DFT (PBEsol) run on TiZrO4 [I41md, tetragonal], neutral O vacancy (VO) (next to 2 Ti and 1 Zr), 36-atom supercell, elemental reference states finished: formation energy = 5.6 eV
r2SCAN+rVV10 run on VMnCsCl6 [P312, trigonal], neutral O at an interstitial site (O_{i}), 27-atom supercell, elemental reference states (remark: doubtful: the cell isn't fully relaxed) finished: formation energy = 2.0 eV
HSE06 hybrid DFT run on Hg2Cd3Se5 [Cm, monoclinic], neutral Se self-interstitial (Se_{i}), 30-atom supercell, elemental reference states finished: formation energy = 1.5 eV
PET-OMat-S (machine-learned potential) run on AlZnPdBa [R3m, rhombohedral], neutral Pd-on-Zn antisite defect (PdZn), 32-atom supercell, elemental reference states finished: formation energy = -0.5 eV
r2SCAN meta-GGA run on PbCdSn2Te4 [P2/m], neutral Te-on-Pb antisite, 32-atom cell, from the pure elements finished: formation energy = 1.6 eV
HSE06 hybrid DFT run on BiRh2La5 [Fmmm, orthorhombic], neutral Rh-on-Bi antisite defect (RhBi), 32-atom supercell, elemental reference states (remark: doubtful: it includes the strain energy of another functional's geometry) finished: formation energy = 1.3 eV
MACE-MPA-0 (machine-learned potential) run on Pt2SnTaSe8 [Pm, monoclinic], neutral Se vacancy (VSe) (site 5 of 8), 24-atom supercell, elemental reference states (remark: doubtful: it includes the strain energy of another functional's geometry) finished: formation energy = 1.5 eV
DFT (PBEsol) run on CuMgPI [Pmm2, orthorhombic], neutral P-on-Cu antisite defect (PCu), 32-atom supercell, elemental reference states finished: formation energy = -0.3 eV
MACE-MPA-0+D3(BJ) (machine-learned potential) run on PbY2Te4 [P-1, triclinic], neutral Te vacancy (VTe) (4-fold site), 35-atom supercell, elemental reference states finished: formation energy = 2.8 eV
mBEEF run on Au4ScMg2Sr [R-3m, rhombohedral], neutral Sr vacancy (VSr), 32-atom supercell, elemental reference states (remark: doubtful: it includes the strain energy of another functional's geometry) finished: formation energy = 3.3 eV
DFT (PBEsol) run on Ga3N2As [P3m1, trigonal], neutral As vacancy (VAs) (site 1 of 2), 36-atom supercell, elemental reference states finished: formation energy = -2.4 eV
HSE06 hybrid DFT run on Mo3WS3Te5 [Pm, monoclinic], neutral S vacancy (VS) (site 2 of 3), 24-atom supercell, elemental reference states (remark: doubtful: it includes the strain energy of another functional's geometry) finished: formation energy = 3.4 eV
BEEF-vdW run on Sc5Pd4Ge6 [C2/m], neutral Ne interstitial, 30-atom cell, from the pure elements (remark: doubtful: it includes the strain energy of another functional's geometry) finished: formation energy = 3.1 eV
HSE06 hybrid DFT run on Zn4Y3Sr [P4/mmm, tetragonal], neutral Zn-on-Sr antisite defect (ZnSr), 32-atom supercell, elemental reference states (remark: doubtful: it includes the strain energy of another functional's geometry) finished: formation energy = 0.4 eV
DFT (PBEsol) run on TaZrHfSe6, neutral Ta-on-Hf antisite defect (TaHf) in a sheet, 36-atom supercell, elemental reference states finished: formation energy = 1.5 eV
HSE06 hybrid DFT run on Sc6SiAs2Se3 [C2/m], neutral As vacancy, 36-atom cell, from the pure elements (remark: doubtful: it includes the strain energy of another functional's geometry) finished: formation energy = 3.9 eV
DFT (PBEsol) run on CuPd2Mg [P4/mmm, tetragonal], neutral C at an interstitial site (C_{i}), 32-atom supercell, elemental reference states finished: formation energy = 1.5 eV
r2SCAN meta-GGA run on Al2Ga4P3As3 [Pm, monoclinic], neutral P self-interstitial (P_{i}), 24-atom supercell, elemental reference states finished: formation energy = 3.4 eV
optB88-vdW run on Zn5Hg2Te7 [I-4m2, tetragonal], neutral Te self-interstitial (Te_{i}), 28-atom supercell, elemental reference states (remark: doubtful: it includes the strain energy of another functional's geometry) finished: formation energy = 1.8 eV
DFT (PBEsol) run on Zn4Mg6Sr [P-6m2, hexagonal], neutral Zn vacancy (VZn) (8-fold site), 33-atom supercell, elemental reference states finished: formation energy = 1.0 eV
HSE06 hybrid DFT run on IrZrAs [P31m, trigonal], neutral As vacancy (VAs) (next to 6 Ir and 3 Zr), 27-atom supercell, elemental reference states (remark: doubtful: it includes the strain energy of another functional's geometry) finished: formation energy = 0.0 eV
SevenNet-l3i5 (machine-learned potential) run on Sc4Ru3In [P4/mmm], neutral Ru vacancy (site 2 of 3), 32-atom cell, from the pure elements finished: formation energy = 1.0 eV
rev-vdW-DF2 run on InAlSe2 [Cc], neutral Ar interstitial, 32-atom cell, from the pure elements (remark: doubtful: it includes the strain energy of another functional's geometry) finished: formation energy = 1.7 eV
r2SCAN meta-GGA run on Ti3HfO8 [Cm, monoclinic], neutral Ti self-interstitial (Ti_{i}), 36-atom supercell, elemental reference states finished: formation energy = -0.1 eV
SevenNet-0 (machine-learned potential) run on Mo2W3NbC3 [P3m1, trigonal], neutral W vacancy (VW) (site 3 of 3), 36-atom supercell, elemental reference states finished: formation energy = 2.4 eV
DFT (PBEsol) run on WV2TiSi8 [P2, monoclinic], neutral Si vacancy (Vac_{Si}) (site 1 of 8), 36-atom supercell, elemental reference states finished: formation energy = 1.9 eV
r2SCAN+SOC run on ZnPd2Mg [I4/mmm, tetragonal], neutral Pd vacancy (VPd), 32-atom supercell, elemental reference states finished: formation energy = 1.7 eV
r2SCAN meta-GGA run on ZnCd5Se4Te2 [Cm, monoclinic], neutral Cd vacancy (VCd) (site 5 of 5), 36-atom supercell, elemental reference states finished: formation energy = 3.3 eV
DFT (PBEsol) run on TiSi4C5 [Cm, monoclinic], neutral Si vacancy (VSi) (site 4 of 4), 30-atom supercell, elemental reference states (remark: doubtful) finished: formation energy = 8.0 eV
SCAN+rVV10 run on Pt5SSe8Te [P3m1, trigonal], neutral Se-on-Pt antisite defect (SePt) (site 1 of 5), 45-atom supercell, elemental reference states (remark: doubtful: it includes the strain energy of another functional's geometry) finished: formation energy = 2.2 eV
r2SCAN meta-GGA run on Pd6Au2Ag [C2/m], neutral Au vacancy, 36-atom cell, from the pure elements finished: formation energy = 1.6 eV
r2SCAN+D4 run on In6P3As2Sb [P1, triclinic], neutral Sb-on-P antisite defect (SbP) (site 3 of 3), 36-atom supercell, elemental reference states finished: formation energy = 0.4 eV